First-principles data

Sr2CrOsO6 in P21/m was studied in r2SCAN+U with spin-orbit coupling, where its θ_cant equals 0.10 ° and its weak ferromagnetic moment per magnetic atom equals 0.005 μB.